Simulation summary

Q: What does CCSD(T)//ωB97X-D3(BJ) give for gaseous AlCl2(OMe) (name: dichloro(methoxo)aluminium) (remark: not checked against measurements)?
A: The ionization energy without geometry relaxation is 11.29 eV, the AIE is 10.47 eV, the EA_adiab is 0.91 eV and the vertical detachment energy of the anion is 2.43 eV.